First-principles data

MACE-MPA-0 (machine-learned potential) run on ZrPdSn (#62) (remark: doubtful: it relaxed to a cell whose proportions differ from the given one's by over 8%; without LO-TO splitting) finished: highest optical phonon frequency at Γ = 206 cm^-1
PET-OMat-S (machine-learned potential) run on La3IrSn3Ge2 (P-62m) (remark: without LO-TO splitting) finished: highest optical phonon frequency at Γ = 161 cm^-1
MACE-MPA-0 (machine-learned potential) run on TiCoAl2 (#160) (remark: without LO-TO splitting) finished: highest optical phonon frequency at Γ = 267 cm^-1
rigid-ion Morse (force field) run on scandium aluminate (ScAlO3) (#11) (remark: without LO-TO splitting) finished: highest optical phonon frequency at Γ = 858 cm^-1
PET-OMat-S (machine-learned potential) run on AuCoS2 (#166) (remark: without LO-TO splitting) finished: highest optical phonon frequency at Γ = 411 cm^-1
DFT (PBEsol) run on Cd4HgS3Se2 (R3m) (remark: without LO-TO splitting) finished: highest optical phonon frequency at Γ = 288 cm^-1
SevenNet-l3i5 (machine-learned potential) run on Ba2Au2Sn (#71) (remark: without LO-TO splitting) finished: highest optical phonon frequency at Γ = 73 cm^-1
DFT (PBEsol) run on La3AuZn2 (#123) (remark: without LO-TO splitting) finished: highest optical phonon frequency at Γ = 123 cm^-1
DFT (PBEsol) run on HfCo6Si6 (P6/mmm) (remark: without LO-TO splitting) finished: highest optical phonon frequency at Γ = 514 cm^-1
DFT (PBEsol) run on Sc2Pt5Zn (Pbam) (remark: without LO-TO splitting) finished: highest optical phonon frequency at Γ = 266 cm^-1
PET-OMat-S (machine-learned potential) run on MgCuAs (#186) (remark: without LO-TO splitting) finished: highest optical phonon frequency at Γ = 272 cm^-1
DFT (PBEsol) run on InGa3PSb3 (P1) (remark: doubtful: it relaxed to a cell whose proportions differ from the given one's by over 8%; without LO-TO splitting) finished: highest optical phonon frequency at Γ = 310 cm^-1
MACE-MPA-0 (machine-learned potential) run on Zr4CuGa (#124) (remark: without LO-TO splitting) finished: highest optical phonon frequency at Γ = 181 cm^-1
PET-OMat-S (machine-learned potential) run on Ga3Al2P4Sb (#44) (remark: without LO-TO splitting) finished: highest optical phonon frequency at Γ = 427 cm^-1
DFT (PBEsol) run on Hg2Zn3Se2Te3 (R3m) (remark: without LO-TO splitting) finished: highest optical phonon frequency at Γ = 222 cm^-1
DFT (PBEsol) run on Au6Zn8Ga (#148) (remark: without LO-TO splitting) finished: highest optical phonon frequency at Γ = 205 cm^-1
DFT (PBEsol) run on RhAu8 (#139) (remark: without LO-TO splitting) finished: highest optical phonon frequency at Γ = 160 cm^-1
DFT (PBEsol) run on Mg2HfPt3 (#164) (remark: without LO-TO splitting) finished: highest optical phonon frequency at Γ = 291 cm^-1
DFT-LDA run on PdTl2F6 (#164) (remark: without LO-TO splitting) finished: highest optical phonon frequency at Γ = 584 cm^-1
DFT (PBEsol) run on CaMg2Rh (#62) (remark: without LO-TO splitting) finished: highest optical phonon frequency at Γ = 301 cm^-1
DFT (PBEsol) run on YScIr (Pnma) (remark: without LO-TO splitting) finished: highest optical phonon frequency at Γ = 252 cm^-1
DFT (PBEsol) run on Fe8Zn (#139) (remark: without LO-TO splitting) finished: highest optical phonon frequency at Γ = 307 cm^-1
DFT (PBEsol) run on TiNiSi2 (#129) (remark: without LO-TO splitting) finished: highest optical phonon frequency at Γ = 394 cm^-1
PET-OMat-S (machine-learned potential) run on Rh4CoNi4 (I4/mmm) (remark: without LO-TO splitting) finished: highest optical phonon frequency at Γ = 249 cm^-1